Relaxed structures from a DFT study of the aqueous cleavage of the Si-O bond of Si(SiH3)3-OH (a cluster model of silicon) by F⁻; 3 further explicit waters

They can include metastable forms and fragments. Learned potentials proposed many of the starting structures.

The reactants' complex (1 F, 16 H, 4 O and 4 Si atoms, charge -1, singlet), relaxed in B3LYP-D4 in a continuum of water:
25
pbc="F F F"
Si -1.405 1.292 -0.664
Si -0.808 -0.73 0.388
Si -2.255 -2.424 -0.357
Si -1.094 -0.475 2.712
O 0.743 -1.193 -0.006
F 2.485 0.588 0.217
O 1.164 -1.091 -2.827
O 1.9 2.453 1.948
O 2.288 1.421 -2.236
H -2.794 1.654 -0.27
H -0.503 2.403 -0.261
H -1.358 1.167 -2.146
H -1.952 -3.721 0.307
H -2.143 -2.617 -1.828
H -3.659 -2.049 -0.036
H -0.252 0.629 3.251
H -0.733 -1.722 3.44
H -2.517 -0.154 3.008
H 1.472 -0.491 0.119
H 0.982 -1.3 -1.888
H 1.574 -0.199 -2.767
H 2.108 1.731 1.295
H 1.159 2.107 2.466
H 3.179 1.573 -2.581
H 2.418 1.148 -1.285

The products' complex (1 F, 16 H, 4 O and 4 Si atoms, charge -1, singlet), relaxed in B3LYP-D4 in a continuum of water:
25
pbc="F F F"
Si 0.788 1.842 -0.664
Si -1.293 1.493 0.363
Si -1.213 0.865 2.624
Si -2.865 0.303 -0.914
O -0.344 -0.886 0.298
F -1.953 3.043 0.427
O 2.106 -1.423 1.36
O 2.853 -2.106 -0.987
O 0.533 -1.959 -2.048
H 0.975 3.287 -0.98
H 0.895 1.083 -1.937
H 1.903 1.427 0.226
H -1.634 1.999 3.493
H 0.161 0.468 3.029
H -2.125 -0.278 2.894
H -3.924 1.221 -1.419
H -2.227 -0.347 -2.089
H -3.526 -0.751 -0.1
H 0.504 -1.038 0.79
H 2.47 -1.671 0.418
H 2.539 -0.587 1.588
H 3.468 -1.464 -1.371
H 1.503 -2 -1.676
H -0.14 -1.256 -0.601
H 0.548 -1.266 -2.724

An intermediate (1 F, 16 H, 4 O and 4 Si atoms, charge -1, singlet), relaxed in B3LYP-D4 in a continuum of water:
25
pbc="F F F"
Si 2.561 1.496 0.565
Si 0.441 0.611 1.067
Si -1.281 2.055 1.756
Si 0.201 -1.703 1.39
O -0.12 0.497 -0.693
F 0.989 0.625 2.849
O -1.331 -2.362 -2.957
O -2.53 -0.659 -1.046
O 1.166 -1.15 -2.405
H 2.712 1.949 -0.85
H 3.632 0.482 0.8
H 2.9 2.663 1.43
H -2.222 1.358 2.682
H -0.751 3.229 2.511
H -2.109 2.6 0.64
H -0.769 -1.98 2.49
H -0.261 -2.48 0.205
H 1.497 -2.306 1.818
H -1.667 -0.18 -0.91
H -0.416 -2.025 -2.831
H -1.855 -1.818 -2.329
H -0.141 1.349 -1.155
H -3.134 0.008 -1.403
H 0.74 -0.538 -1.744
H 1.746 -1.72 -1.879
